{"compound": "aqueous [WO2(C2H4NO2)(C2H5NO2)(OH)]", "system": "octahedral, singlet, ligand bound by 1 amine N and 2 carboxyl O, protonated at amine N; ligand, in any protonation state: glycinate", "method": "B3LYP-D4/C-PCM with 12 explicit outer waters", "mean coordination bond length ⟨W–O(carboxyl)⟩ [Å]": 2.120, "mean W–N_amine distance [Å]": 2.319, "⟨r(W–O_oxo)⟩ [Å]": 1.749, "average W–OH bond length [Å]": 1.912, "number of hydrogen bonds donated to outer-sphere water molecules": 5, "number of hydrogen bonds donated to the solute by outer-shell water molecules": 6}